Computed values

When the reaction Ta(NH)F5* + H* → Ta(NH)F4* + HF* on N-terminated ε-TaN(10-11) is calculated with rev-vdW-DF2 (remark: this method missed its lab check; freeing the products takes more than this barrier; the barrier may be far too high, as the path may not begin at the reactant's lowest pose; only an estimate, as no saddle converged; a reactant or product has no intact minimum), the Ea relative to separately adsorbed reactants is 1.35 eV.
When the reaction HCl* → Cl* + H* on Si-terminated tetragonal MoSi2(112) precovered with 4.8 Si per nm² (slab area 1.24 × 10⁻¹⁴ cm² per cell) is calculated with r2SCAN+rVV10//rev-vdW-DF2 (remark: the same calculation in rev-vdW-DF2 missed its lab check on clean surfaces' barriers; an adsorbed state may be short-lived), the reverse activation barrier from the separately adsorbed products is 1.94 eV.
When the gas-phase reaction [In(OSiMe3)3]2 → 2 In(OSiMe3)3 is calculated with PBE0-D3(BJ) (remark: not checked against measurements), the dissociation enthalpy at 298 K is 262.9 kJ mol⁻¹ and the ΔrS(298 K, 1 bar) is 253 J/(mol K).
When Al/Rh-terminated RhAl(110) with one outermost Al atom replaced by I (I shifts off the site during geometry optimization) is calculated with rev-vdW-DF2 (remark: this method missed its lab check on pure metals), the incorporation energy of I in place of Al (I supplied by gaseous HI minus ½ H2, displaced atom going to crystalline Al) is 0.48 eV and the energy of the impurity at this site relative to the same kind of site 4.3 Å deep (negative means more stable here) is -5.52 eV.
When the reaction Ni(tmeda)* → Ni(CH3N(CH2)CH2CH2N(CH3)CH3)* + H* on Al/Ni-terminated NiAl(110) (tmeda: tetramethylethylenediamine) is calculated with harmonic transition-state theory on RPBE//rev-vdW-DF2 (remark: the barrier may be too low, as DFT didn't follow the whole path), the log10 of the rate constant of the forward reaction in s⁻¹ at 200 °C is 3.9, the log10 of the rate constant of the forward reaction in s⁻¹ at 300 °C is 5.5, the log10 of the rate constant of the forward reaction in s⁻¹ at 400 °C is 6.7 and the lg(k_rev/s⁻¹) at 300 °C, site-normalised, unit coverages is 10.9.
When ZrPt (space group Cmcm) (r2SCAN structure, axes a < c < b) is calculated with PBEsol + Boltzmann transport with a constant mean free path (remark: not checked against measurements; the lattice has imaginary phonons at 295 K in one or more functionals), the Δρ⊥/ρ0 (orbital, averaged over three axes, Bλ = 100 T·nm) is 1.8 %, the Δρ⊥/ρ0 (orbital, averaged over three axes, Bλ = 1000 T·nm) is 38 %, the orbital LMR at B × MFP = 100 T nm (mean of three axes) is 0.78 % and the orbital LMR at B × MFP = 1000 T nm (mean of three axes) is 14 %.
When an In atom (bonded to 5 O; 3.91 Å from the defect) at an O vacancy holding one H (charge +1; as H on metal; the missing O was bonded to 4 In; nearest metals In at 2.1 Å, In at 2.2 Å, In at 2.2 Å, In at 2.4 Å and Zn at 3.5 Å) in a-InZnO (In:Zn = 1:1) is calculated with LAK on r2SCAN geometries (remark: such values missed their lab check, which had only other elements; a learned potential made the glass), the indium-115 quadrupolar coupling C_Q is 208 MHz.
When the gas-phase conversion of InF3 to In(SiH3)F2 via silylation by Si2H6 with release of SiH3F is calculated with ωB97M-V//ωB97X-D3(BJ) (remark: not checked against measurements), the enthalpy of reaction at 298 K is -151.3 kJ mol⁻¹, the ΔG of reaction at 100 °C and 1 bar is -154.4 kJ mol⁻¹, the ΔG of reaction at 200 °C and 1 bar is -154.5 kJ mol⁻¹, the ΔG of reaction at 300 °C and 1 bar is -154.5 kJ mol⁻¹ and the ΔG of reaction at 400 °C and 1 bar is -154.3 kJ mol⁻¹.
When site-exchange disorder in Al8Mo3 (space group C2/m, #12) (long-range order parameter S = 0.01, with 1 fully ordered and 0 fully disordered) is calculated with r2SCAN on PBEsol geometries (remark: a cell changed shape, which a film might not allow), the approximate Al share of the projected DOS at the Fermi level is 15 % and the approximate Mo share of the projected DOS at the Fermi level is 85 %.
When Ti-site-substituted SrTiO3 in the perovskite structure (1 Zr per 4 f.u.) ((110) epilayer with 0% biaxial strain, sp. gr. P1, pseudocubic a ≤ b) is calculated with LDA (remark: not checked against measurements; for one orientation of the dopants; omits the quantum motion that keeps real SrTiO3 non-polar; includes local shifts around the defects), the polar displacement parallel to a averaged over titanium sites is 0.042 Å, the average polar shift of Ti in the b direction is 0.046 Å and the polar displacement parallel to c averaged over titanium sites is 0.062 Å.
We ran rev-vdW-DF2 on *SiHBr2 → *SiBr2 + *H on t-WSi2(112) (tetragonal phase, Si-terminated) (remark: not checked against measurements) and found that its reaction energy for separately adsorbed reactants and products is -0.37 eV.
We ran r2SCAN+rVV10 on tetrakis(dimethylamido)zirconium adsorbed on a full inhibitor layer of (dimethylamino)trimethylsilane (bound by SiMe3(NMe2) + H* → SiC3H9* + C2H7N; 3.0 per nm²) on hydroxylated monoclinic ZrO2(-111), with 4.5 bridging OH per nm² (1.33 nm² cell) and found that its shortest zirconium–hydrogen distance, from the molecule to an inhibitor is 3.30 Å, its height of the precursor Zr atom above the topmost heavy atom of the undisturbed layer is 3.1 Å and its net Bader charge of the adsorbed molecule is 0.02 e.
We ran optB88-vdW//rev-vdW-DF2 on the reaction Al(iPr-amd)I2* → AlI2* + iPr-amd* on Al-terminated θ-CuAl2(001) (iPr-amd: N,N'-diisopropylacetamidinate) (remark: this method puts whole depositions too far uphill) and found that its reaction energy for separately adsorbed reactants and products is -0.50 eV.
When the reaction RuCp2 → C10H9Ru* + H* (by C-H scission; RuCp2 = bis(cyclopentadienyl)ruthenium) at a full inhibitor layer of (dimethylamino)trimethylsilane (bound by SiMe3(NMe2) → SiC5H14N* + ½ H2; 1.9 per nm²) on clean Ru(0001) surface (1.57 nm² of surface per supercell) is calculated with rev-vdW-DF2//r2SCAN+rVV10 (remark: not checked against measurements; the inhibitors move aside, over an unknown barrier), the reaction energy from the separated reactants to the adsorbed products is -0.85 eV.
When the aqueous cleavage of the Si-Si bond of SiH3-SiH3 (a cluster model of silicon) by HF with acetic acid (3 additional explicit water molecules, 1 M preassociated etchant, direct pathway without adduct formation) is calculated with ωB97M-V/SMD//B3LYP-D4 (remark: this method missed its lab check), the complexation free energy at 25 °C (reactant complex minus separated reactants) is 28.7 kJ mol⁻¹, the ΔG(separated reactants → TS, 25 °C) for concerted Si–F formation, Si–Si cleavage and 4 H transfers is 103.1 kJ mol⁻¹ and the free energy of the product complex with respect to the isolated reactants at 25 °C is -65.0 kJ mol⁻¹.
When oxygen interstitial defect in amorphous In-Ga-Zn oxide of metal composition In:Ga:Zn = 1:1:2 (at a site where it rests at charge 0 as a peroxide ion, with O bonded to Zn at 1.98 Å, In at 2.30 Å, In at 2.33 Å, and O bonded to Zn at 2.05 Å, Zn at 2.30 Å, Fermi level at the conduction band minimum, against ½O2) is calculated with r²SCAN (remark: a learned potential made the glass; not checked against measurements, and a related check on crystals missed; a single hole may be bound too weakly; one site in one model), the defect formation energy E^f[X^q] for q = -1 is -0.66 eV.